Computed values

## interstitial H near the interface in model 2 of a-SiO2 on a-InGaZnO4, 5.0 Å into the amorphous SiO2 from interface 2, bonded to 1 O at charge +1, bonded to 1 Si at charge -1
r²SCAN results
remark: one site in one model; one charge is only metastable; the same calculation in HSE06 missed its lab check
transition level above valence band of amorphous InGaZnO4 (+1/0): 4.23 eV
transition level above valence band of amorphous InGaZnO4 (+1/-1): 2.64 eV

## O vacancy with added H near the amorphous Al2O3/amorphous InGaZnO4 interface, 0.2 Å into the amorphous InGaZnO4 from interface 1
r²SCAN results
remark: one site in one model; a metastable level in HSE06; the glass itself may hold the carrier; the passivant doesn't stay bonded at the defect; its depth differs with its charge; the same calculation in HSE06 missed its lab check
transition level above valence band of amorphous InGaZnO4 (+2/+1): 0.39 eV

## O vacancy with added S near the amorphous HfO2/amorphous InGaZnO4 interface, 0.8 Å into the amorphous InGaZnO4 from interface 1
TASK results
remark: one site in one model; a metastable level in HSE06; the glass itself may hold the carrier; the passivant doesn't stay bonded at the defect; includes a wider rearrangement of the stack; the same calculation in HSE06 missed its lab check
transition level above valence band of amorphous InGaZnO4 (+4/+3): 2.30 eV